- amorphous SiO2 with 1.4 free OH per nm², etch step (*O)3Si(OH) + HF(g) → (*O)2SiF(OH) + *OH (HF breaking the Si-O back bond, with a neighbouring group of the surface as the proton's relay), at the Si that starts bonded to O at 1.62, O at 1.64, O at 1.64 and O at 1.66 Å, whose 1.64 Å bond breaks, 1.45 nm² cell: transition-state theory on HSE06-D3(BJ)//r2SCAN+rVV10 (remark: r2SCAN+rVV10 missed its lab check on barriers; one patch of a glass that a learned potential made; one site of one small amorphous model; other bonds change too; the surface is metastable, as it has a lower form) log base 10 of the number of barrier crossings per second per open site from the gas at 25 °C and 1 Torr -15.7, log base 10 of the number of barrier crossings per second per open site from the gas at 250 °C and 1 Torr -8.0, log base 10 of the number of barrier crossings per second per open site from the gas at 600 °C and 1 Torr -3.9, base-10 logarithm of the first-order rate constant in s⁻¹ for reaction of the adsorbed reactant at 25 °C -12.5, base-10 logarithm of the first-order rate constant in s⁻¹ for reaction of the adsorbed reactant at 250 °C -2.1, base-10 logarithm of the first-order rate constant in s⁻¹ for reaction of the adsorbed reactant at 600 °C 3.3
- H-terminated Si(110) except at the reaction site, reaction Si3H8(g) → SiH(SiH3)2* + H* (dissociative adsorption) at two bonded surface atoms (bare Si and bare Si), surface cell area 1.25 nm²: transition-state theory on HSE06-D3(BJ)//r2SCAN+rVV10 with a CCSD(T) cluster correction (remark: r2SCAN+rVV10 missed its lab check on barriers) decadic logarithm of the rate per available site in 1/s, from the gas phase over the barrier, at 1 Torr and 400 °C 1.5, decadic logarithm of the rate per available site in 1/s, from the gas phase over the barrier, at 1 Torr and 600 °C 1.3, decadic logarithm of the rate per available site in 1/s, from the gas phase over the barrier, at 1 Torr and 800 °C 1.2, decadic logarithm of the rate per available site in 1/s, from the gas phase over the barrier, at 1 Torr and 1000 °C 1.2, log₁₀ of the first-order rate constant for reaction from the adsorbed state, in s⁻¹, at 400 °C 9.4, log₁₀ of the first-order rate constant for reaction from the adsorbed state, in s⁻¹, at 600 °C 10.1
- bilayer-stepped 4H-SiC(0001), otherwise H-saturated, reaction N2(g) → N2* (addition to dangling bonds; one N atom bonds to each site) at two neighbouring atoms of a step's edge (bare C and bare C), surface cell area 2.62 nm²: transition-state theory on rev-vdW-DF2//r2SCAN+rVV10 (remark: r2SCAN+rVV10 missed its lab check on barriers; a spin crossing wasn't calculated; its electronic state is in doubt) decadic logarithm of the rate per available site in 1/s, from the gas phase over the barrier, at 1 Torr and 1100 °C 0.4, decadic logarithm of the rate per available site in 1/s, from the gas phase over the barrier, at 1 Torr and 1350 °C 1.0, decadic logarithm of the rate per available site in 1/s, from the gas phase over the barrier, at 1 Torr and 1600 °C 1.4
- β-Si3N4(0001) with 6.0 NH2 and 6.0 NH per nm², reaction N-SiH2Cl* + N2H4 → N-SiH2(NHNH2)* + HCl (co-reactant's ligand exchange; following N-H* + SiH2Cl2 → N-SiH2Cl* + HCl; the grafted Si is bonded to one NH of the surface), 1.50 nm² cell: transition-state theory on ωB97M-V//r2SCAN+rVV10 (remark: r2SCAN+rVV10 missed its lab check on barriers; the products lie above the transition state) decadic logarithm of the rate per available site in 1/s, from the gas phase over the barrier, at 1 Torr and 100 °C -2.3, decadic logarithm of the rate per available site in 1/s, from the gas phase over the barrier, at 1 Torr and 200 °C -1.7, decadic logarithm of the rate per available site in 1/s, from the gas phase over the barrier, at 1 Torr and 300 °C -1.4, decadic logarithm of the rate per available site in 1/s, from the gas phase over the barrier, at 1 Torr and 400 °C -1.1, log₁₀ of the first-order rate constant for reaction from the adsorbed state, in s⁻¹, at 100 °C 3.4, log₁₀ of the first-order rate constant for reaction from the adsorbed state, in s⁻¹, at 200 °C 5.0
- Ge(001)-(2×1):H surface, apart from the reacting sites, reaction Ge2H6(g) → GeH3* + GeH3* (dissociative adsorption; GeH3 goes to the Sn atom and GeH3 to the Ge atom) at the two atoms of one dimer (bare Ge and bare Sn), surface cell area 2.56 nm²: transition-state theory on HSE06-D3(BJ)//r2SCAN+rVV10 (remark: r2SCAN+rVV10 missed its lab check on barriers; a lower path may exist) decadic logarithm of the rate per available site in 1/s, from the gas phase over the barrier, at 1 Torr and 300 °C -2.6, decadic logarithm of the rate per available site in 1/s, from the gas phase over the barrier, at 1 Torr and 400 °C -2.0, decadic logarithm of the rate per available site in 1/s, from the gas phase over the barrier, at 1 Torr and 500 °C -1.4, log₁₀ of the first-order rate constant for reaction from the adsorbed state, in s⁻¹, at 300 °C 2.4, log₁₀ of the first-order rate constant for reaction from the adsorbed state, in s⁻¹, at 400 °C 3.9, log₁₀ of the first-order rate constant for reaction from the adsorbed state, in s⁻¹, at 500 °C 5.1
- Si0.5Ge0.5(100) surface with OH on the Si atom and H on the Ge atom of every dimer, on alternating sides of the dimer row, etch step (*Ge)(*GeH)(*Si)Si(OH) + H2O(g) → (*Ge)(*Si)Si(OH)2 + *GeH2 (H2O breaking the Si-Ge dimer bond), Si site, nearest neighbors before the step: O 1.66 Å, Si 2.36 Å, Ge 2.40 Å, Ge 2.46 Å, bond broken: 2.46 Å, cell area: 1.22 nm²: transition-state theory on RPBE//r2SCAN+rVV10 (remark: r2SCAN+rVV10 missed its lab check on barriers; one random arrangement of the alloy) log base 10 of the number of barrier crossings per second per open site from the gas at 25 °C and 1 Torr -19.6, log base 10 of the number of barrier crossings per second per open site from the gas at 250 °C and 1 Torr -10.1, log base 10 of the number of barrier crossings per second per open site from the gas at 600 °C and 1 Torr -5.0, base-10 logarithm of the first-order rate constant in s⁻¹ for reaction of the adsorbed reactant at 25 °C -12.9, base-10 logarithm of the first-order rate constant in s⁻¹ for reaction of the adsorbed reactant at 250 °C -2.2
- germanium (100)-(2×1) with a single chlorine on each dimer atom, etch step (*Ge)2(*GeCl)GeCl + HCl(g) → (*Ge)2GeCl2 + *GeHCl (HCl breaking the Ge-Ge dimer bond), surface unit cell of 1.28 nm²: transition-state theory on rev-vdW-DF2//r2SCAN+rVV10 (remark: r2SCAN+rVV10 missed its lab check on barriers) log10 of the rate in s⁻¹ at which a free site reacts over the barrier with the gas at 1 Torr, 25 °C -17.4, log10 of the rate in s⁻¹ at which a free site reacts over the barrier with the gas at 1 Torr, 250 °C -8.7, log10 of the rate in s⁻¹ at which a free site reacts over the barrier with the gas at 1 Torr, 600 °C -3.9, log10 of the first-order rate constant in s⁻¹ for reaction of the adsorbed reactant at 25 °C -10.5
- clean Pd(111) slab, etch step CH3F(g) → CH3 (on 1 Pd) + F (on 3 Pd) (CH3F breaking its C-F bond), surface unit cell of 1.05 nm²: transition-state theory on r2SCAN+rVV10 (remark: not checked against measurements; r2SCAN+rVV10's magnetism here may be an artefact) log10 of the rate in s⁻¹ at which a free site reacts over the barrier with the gas at 1 Torr, 25 °C -16.9, log10 of the rate in s⁻¹ at which a free site reacts over the barrier with the gas at 1 Torr, 250 °C -8.1, log10 of the rate in s⁻¹ at which a free site reacts over the barrier with the gas at 1 Torr, 600 °C -3.2, log10 of the first-order rate constant in s⁻¹ for reaction of the adsorbed reactant at 25 °C -12.9, log10 of the first-order rate constant in s⁻¹ for reaction of the adsorbed reactant at 250 °C -1.9, log10 of the first-order rate constant in s⁻¹ for reaction of the adsorbed reactant at 600 °C 4.0
- LaF3(0001), ligand transfer F* + SiBr4 → Br* + SiFBr3, which hands Br to a top La atom (originally bonded to 9 F), surface unit cell of 1.33 nm²: transition-state theory on r2SCAN+rVV10 (remark: this method missed its lab check on barriers) log10 of the rate in s⁻¹ at which a free site reacts over the barrier with the gas at 1 Torr, 150 °C 3.8, log10 of the rate in s⁻¹ at which a free site reacts over the barrier with the gas at 1 Torr, 250 °C 3.2, log10 of the rate in s⁻¹ at which a free site reacts over the barrier with the gas at 1 Torr, 350 °C 2.9, log10 of the first-order rate constant in s⁻¹ for reaction of the adsorbed reactant at 150 °C 8.6, log10 of the first-order rate constant in s⁻¹ for reaction of the adsorbed reactant at 250 °C 9.3, log10 of the first-order rate constant in s⁻¹ for reaction of the adsorbed reactant at 350 °C 9.8
- clean wurtzite ZnO(10-10) surface, ligand transfer O* + CCl4 → O-CCl3* + Cl*, which hands Cl to a top Zn atom (originally bonded to 3 O), surface unit cell of 1.34 nm²: transition-state theory on rev-vdW-DF2//r2SCAN+rVV10 (remark: not checked against measurements) log10 of the rate in s⁻¹ at which a free site reacts over the barrier with the gas at 1 Torr, 150 °C 0.1, log10 of the rate in s⁻¹ at which a free site reacts over the barrier with the gas at 1 Torr, 250 °C 0.5, log10 of the rate in s⁻¹ at which a free site reacts over the barrier with the gas at 1 Torr, 350 °C 0.8, log10 of the first-order rate constant in s⁻¹ for reaction of the adsorbed reactant at 150 °C 4.2, log10 of the first-order rate constant in s⁻¹ for reaction of the adsorbed reactant at 250 °C 5.9, log10 of the first-order rate constant in s⁻¹ for reaction of the adsorbed reactant at 350 °C 7.0
- bare bixbyite In2O3(111) slab, etch step CHF3(g) → CHF2 (on 1 O) + F (on 2 In) (CHF3 breaking its C-F bond), 1.78 nm² supercell: transition-state theory on r2SCAN+rVV10 (remark: not checked against measurements) log base 10 of the number of barrier crossings per second per open site from the gas at 25 °C and 1 Torr -17.5, log base 10 of the number of barrier crossings per second per open site from the gas at 250 °C and 1 Torr -8.7, log base 10 of the number of barrier crossings per second per open site from the gas at 600 °C and 1 Torr -3.7, base-10 logarithm of the first-order rate constant in s⁻¹ for reaction of the adsorbed reactant at 25 °C -16.6, base-10 logarithm of the first-order rate constant in s⁻¹ for reaction of the adsorbed reactant at 250 °C -3.6, base-10 logarithm of the first-order rate constant in s⁻¹ for reaction of the adsorbed reactant at 600 °C 3.3
- amorphous HfO2 (6.7 F nm⁻²), ligand transfer F* + SiCl2(CH3)2 → Cl* + SiFCl(CH3)2, which hands Cl to a top Hf atom (originally bonded to 5 F and 1 O), surface unit cell of 1.19 nm²: transition-state theory on RPBE//r2SCAN+rVV10 (remark: r2SCAN+rVV10 missed its lab check on barriers; a higher saddle may lie on the way; one patch of a glass that a learned potential made; the barrier may be largely the molecule's release from another site; the surface is metastable, as it has a lower form) log10 of the rate in s⁻¹ at which a free site reacts over the barrier with the gas at 1 Torr, 150 °C -12.7, log10 of the rate in s⁻¹ at which a free site reacts over the barrier with the gas at 1 Torr, 250 °C -10.3, log10 of the rate in s⁻¹ at which a free site reacts over the barrier with the gas at 1 Torr, 350 °C -8.6